Simulation summary

Crystal  Space group  Theory  Remark  Result
HfSb2  #140  MACE-MPA-0 (machine-learned potential)  -  elastic constant C44 52.57 GPa; Poisson's ratio (Hill average) 0.311; longitudinal speed of sound in a polycrystal 4.049 km/s; transverse speed of sound in a polycrystal 2.120 km/s; elastic Debye temperature 245.2 K
Sr3Sc4O9  #166  rigid-ion Morse (force field)  -  elastic constant C44 55.20 GPa; highest zone-centre vibration of the computed cell 873.8 cm⁻¹; Poisson's ratio (Hill average) 0.280; longitudinal speed of sound in a polycrystal 7.158 km/s; transverse speed of sound in a polycrystal 3.957 km/s; elastic Debye temperature 542.6 K
LaPtAsO6  P312  MACE-MPA-0 (machine-learned potential)  -  elastic constant C44 50.56 GPa; Poisson's ratio (Hill average) 0.331; longitudinal speed of sound in a polycrystal 5.577 km/s; transverse speed of sound in a polycrystal 2.806 km/s; elastic Debye temperature 395.5 K
TiTa2Mo  #216  PBEsol  -  elastic constant C44 49.14 GPa; Drude plasma energy (mean over directions) 7.782 eV; resistivity times mean free path, ρλ (mean over directions) 4.448 10⁻¹⁶ Ω m²; Poisson's ratio (Hill average) 0.379; longitudinal speed of sound in a polycrystal 4.576 km/s; transverse speed of sound in a polycrystal 2.022 km/s
Ti6GaN  R-3  MACE-MPA-0 (machine-learned potential)  -  elastic constant C44 38.54 GPa; Poisson's ratio (Hill average) 0.344; longitudinal speed of sound in a polycrystal 5.947 km/s; transverse speed of sound in a polycrystal 2.903 km/s; elastic Debye temperature 391.5 K
AgCuSc2Se4  #121  PET-MAD-S 1.6+D3(BJ) (machine-learned potential)  -  elastic constant C44 10.57 GPa; Poisson's ratio (Hill average) 0.431; longitudinal speed of sound in a polycrystal 3.876 km/s; transverse speed of sound in a polycrystal 1.353 km/s; elastic Debye temperature 155.9 K
In4PAs3  P3m1  PBEsol  -  elastic constant C44 22.16 GPa; Poisson's ratio (Hill average) 0.299; Vickers hardness (empirical estimate) 4.041 GPa; longitudinal speed of sound in a polycrystal 4.159 km/s; transverse speed of sound in a polycrystal 2.226 km/s; elastic Debye temperature 245.3 K
Zr2Tl  I4/mmm  PBEsol  -  elastic constant C44 62.27 GPa
Rb2HgSe  #225  PBEsol  -  elastic constant C44 13.30 GPa; Poisson's ratio (Hill average) 0.265; longitudinal speed of sound in a polycrystal 2.379 km/s; transverse speed of sound in a polycrystal 1.345 km/s; elastic Debye temperature 137.8 K
Mg3Y3PdSi2  #189  PBEsol  -  elastic constant C44 73.68 GPa; Poisson's ratio (Hill average) 0.224; longitudinal speed of sound in a polycrystal 5.792 km/s; transverse speed of sound in a polycrystal 3.453 km/s; elastic Debye temperature 413.1 K
LiFeCl4  #82  PET-OMat-S (machine-learned potential)  doubtful: it relaxed to a cell whose proportions differ from the given one's by over 8%  elastic constant C44 4.69 GPa; Poisson's ratio (Hill average) 0.173; longitudinal speed of sound in a polycrystal 2.060 km/s; transverse speed of sound in a polycrystal 1.295 km/s; elastic Debye temperature 136.1 K
CoAl2  #225  optB88-vdW  -  elastic constant C44 47.33 GPa; Poisson's ratio (Hill average) 0.312; longitudinal speed of sound in a polycrystal 6.632 km/s; transverse speed of sound in a polycrystal 3.465 km/s; elastic Debye temperature 468.1 K
CsRb2AsF6  #146  SevenNet-0 (machine-learned potential)  -  elastic constant C44 11.87 GPa; Poisson's ratio (Hill average) 0.350; longitudinal speed of sound in a polycrystal 3.111 km/s; transverse speed of sound in a polycrystal 1.492 km/s; elastic Debye temperature 179.2 K
Sc2Zn  #139  PET-OMAD-S (machine-learned potential)  -  elastic constant C44 56.80 GPa; Poisson's ratio (Hill average) 0.267; longitudinal speed of sound in a polycrystal 5.113 km/s; transverse speed of sound in a polycrystal 2.882 km/s; elastic Debye temperature 351.1 K
Zr8Co2NiPt  P422  EAM (force field)  -  elastic constant C44 47.11 GPa; Poisson's ratio (Hill average) 0.387; longitudinal speed of sound in a polycrystal 4.581 km/s; transverse speed of sound in a polycrystal 1.970 km/s; elastic Debye temperature 249.3 K
Ni6Ga4AlSi  #139  MACE-MPA-0 (machine-learned potential)  -  elastic constant C44 75.08 GPa; Poisson's ratio (Hill average) 0.392; longitudinal speed of sound in a polycrystal 5.134 km/s; transverse speed of sound in a polycrystal 2.166 km/s; elastic Debye temperature 317.6 K